Calculated properties

[r2SCAN+U] monoclinic TlNi3O6 (C2/m): magnetisation = 0.30 T